Calculated properties

- SrPt2In3 in Cmcm: r2SCAN meta-GGA mean interband ε2 from 800 to 2500 nm 28
- WPd6Cu in P4/mmm: r2SCAN meta-GGA volume 14.5 Å³/atom
- Sr₃O(CO₄) in I4/mcm: r2SCAN meta-GGA field gradient Vzz (C) -0.032 ×10²¹ V/m², field gradient's asymmetry (C) 0.00
- Nb₂CrPd₉ in P4/mmm: r2SCAN meta-GGA mean Bader basin volume (Nb) 12.7 Å³, mean Bader basin volume (Cr) 11.5 Å³, mean Bader basin volume (Pd) 16.2 Å³
- Na₄NpS₅ in I4/m: r2SCAN meta-GGA nearest neighbours (Np–S) 2.51 Å, nearest neighbours (Na–S) 2.78 Å
- LaMn₂P₂ in I4/mmm: r2SCAN meta-GGA shear modulus 39.9 GPa, Young's modulus 102 GPa, Poisson ratio 0.28, density 5.57 g/cm³, hydrostatic bulk modulus 77.7 GPa, universal anisotropy index 0.36
- SnGeS₂ in Pmn2₁: r2SCAN+rVV10 elastic constant (C11) 90.7 GPa, elastic constant (C12) 16.6 GPa, elastic constant (C13) 34.7 GPa, elastic constant (C22) 49.7 GPa, elastic constant (C23) 15.1 GPa, elastic constant (C33) 38.8 GPa
- Ba6EuCl2F12 in P-6: r2SCAN meta-GGA magnetisation 0.20 T